When tetragonal ordered Ba0.5Sr0.5Cl2 (P4/mmm, No. 123) is calculated with PET-MAD-S 1.6 (machine-learned potential), the alloy formation enthalpy from the Fm-3m parent compounds SrCl2 and BaCl2 is 6.510 meV/atom.